Calculated properties

r2SCAN+rVV10 gives a surface N atom (bonded to 3 Al, and to Si of the adsorbate; 0.2 Å above the adsorbate-free surface's top heavy atom) beside reacted SiHMe3 (split into C2H7Si (on Al and N) and CH3 (on Al)) on clean AlN(101̄0) slab (adsorption density 1.08 nm⁻²) (remark: other products may be lower) a shortest bond length N-Al of 1.93 Å, a longest bond length N-Al of 1.98 Å and a bond length N-Si (to the adsorbate) of 1.74 Å.